First-principles data

r²SCAN+rVV10 run on Ge3Si13 [C2], neutral Si vacancy (site 4 of 7), 48-atom cell, Ge-rich finished: defect formation energy = 3.98 eV
DFT (PBEsol) run on Sr4GeS5 [I4], neutral S vacancy (5-fold site), 40-atom cell, from the pure elements finished: defect formation energy = 3.58 eV
DFT (PBEsol) run on Sr2AuAg3Al4 [P-4m2, tetragonal], neutral He interstitial, 30-atom supercell, elemental reference states finished: defect formation energy = 1.41 eV
DFT-LDA run on HfTi2SnS8 [P3m1, trigonal], neutral S vacancy (site 6 of 8), 36-atom supercell, elemental reference states (remark: doubtful: it includes the strain energy of another functional's geometry) finished: defect formation energy = 1.77 eV
hybrid DFT (HSE06) run on GaBPSb [Cm, monoclinic], neutral Sb vacancy (site 2 of 3), 24-atom supercell, elemental reference states (remark: doubtful: it includes the strain energy of another functional's geometry) finished: defect formation energy = 2.01 eV
rVV10 run on Ga8Te3SeS4 [P1], neutral Se interstitial, 32-atom cell, from the pure elements finished: defect formation energy = 1.44 eV
DFT-LDA run on Fr2ZnTe2 [C2/c], neutral Te vacancy, 30-atom cell, from the pure elements (remark: doubtful: it includes the strain energy of another functional's geometry) finished: defect formation energy = 2.94 eV
DFT (r2SCAN) run on orthorhombic perovskite CsPbCl3, neutral Kr interstitial, 40-atom supercell, elemental reference states finished: defect formation energy = 0.68 eV